Simulation summary

With DFT (PBEsol), we obtain for cubic Ca4H7F in #215 a theoretical band gap of 0.9 eV.
With HISS, we obtain for a (11-20)-oriented trigonal ScAcTeO6 surface in #149 (8.0 Å film) a theoretical band gap of 4.7 eV.
With HSE06 hybrid DFT, we obtain for the (11-20) surface of Mg2Cd2Se3Te in R3m (10.8 Å film) a theoretical band gap of 2.3 eV.
With DFT-LDA, we obtain for tetragonal CoTa8 in #139 a theoretical band gap of 0.0 eV.
With r2SCAN+SOC, we obtain for a (100)-oriented tetragonal AgPd2Sc2 surface in #127 (14.7 Å film) a theoretical band gap of 0.0 eV.
With HSE06 hybrid DFT, we obtain for a (110)-oriented tetragonal Sn4AgSe5 surface in #87 (6.5 Å film) a theoretical band gap of 0.0 eV.
With N12, we obtain for a (11-20)-oriented hexagonal Ni5Pd surface in #187 (5.1 Å film) a theoretical band gap of 0.0 eV.
With rMS-RPBEl, we obtain for In2Ga4Te3Se3 in Cm a theoretical band gap of 1.1 eV.
With rev-vdW-DF2, we obtain for an isolated sheet of triclinic TlHgF6 in #2 (1 layer) a theoretical band gap of 0.0 eV.
Calculations on a (10-10)-oriented trigonal V2Nb4C3 surface in #157 (13.7 Å film) with HISS yield a theoretical band gap of 0.0 eV.
With OFR2, we obtain for monoclinic Na5HCl2F2 in #12 a theoretical band gap of 4.1 eV.
With HSE06 hybrid DFT, we obtain for monoclinic Hg2Cd3S2Te3 in #8 a theoretical band gap of 0.6 eV.
With HISS, we obtain for a (110)-oriented cubic GaNiFeMn surface in #216 (8.0 Å film) a theoretical band gap of 0.0 eV.
Calculations on a (100)-oriented orthorhombic SnCuBaSb surface in #63 (11.8 Å film) with r2SCAN meta-GGA yield a theoretical band gap of 0.0 eV.
Calculations on an isolated sheet of trigonal Ge2Bi2S5 in #164 (1 layer) with HSE06 hybrid DFT yield a theoretical band gap of 1.1 eV.
Calculations on a (100)-oriented tetragonal In7Ir2Ca surface in #139 (9.1 Å film) with HSE06 hybrid DFT yield a theoretical band gap of 0.0 eV.
With DFT-LDA, we obtain for rhombohedral Ni3Se2 a theoretical band gap of 0.0 eV.
Experiment gives bulk Gd2S3 (phase not stated) a band gap of 2.55 eV. With HSE06 hybrid DFT, we obtain for a (001)-oriented α-Gd2S3 surface (7.5 Å film) a theoretical band gap of 2.4 eV.
Calculations on tetragonal CaHI in #129 with DFT-LDA (remark: doubtful: the result may owe much to the strain of another method's geometry) yield a theoretical band gap of 3.1 eV.
With HSE06+D3(BJ), we obtain for monoclinic In4Zn2SeS7 in #6 a theoretical band gap of 1.2 eV.
Calculations on monoclinic W4S6TeSe in #6 with r2SCAN+D3(BJ) yield a theoretical band gap of 0.7 eV.
Calculations on a (11-20)-oriented rhombohedral HfYN2 surface in #166 (8.2 Å film) with r2SCAN+SOC yield a theoretical band gap of 0.0 eV.
Calculations on a (001)-oriented tetragonal ZnSrCl4 surface in #88 (7.1 Å film) with HSE06 hybrid DFT yield a theoretical band gap of 5.9 eV.
With HISS, we obtain for trigonal Al2AuAgSc2 in #143 a theoretical band gap of 0.0 eV.